Simulation summary

Aniline adsorbed on bare cubic TaN(100), distorted (1.54 nm² cell) was studied in r²SCAN+rVV10 (remark: a structure isn't fully relaxed; the ideal slab's distortion is peculiar to this cell), where its shortest distance from the molecule's C to the surface's Ta equals 2.34 Å, its elongation of the molecule's most stretched C-C bond on adsorption equals 11 % and its net Bader charge of the adsorbed molecule equals -0.93 e.